crystal & space group & functional & E$_{form}$ [eV per atom] \\
\hline
GaLaPdY & Amm2 & r²SCAN+SOC & -0.8 \\